First-principles data

| formula | space group | system | functional | remark | surface energy [J/m²] |
|---|---|---|---|---|---|
| VCs3O2S2(100) slab | No. 44 | film 16.3 angstroms in thickness | vdW-DF3-opt2 | doubtful: it includes the strain energy of another functional's geometry | 0.1 |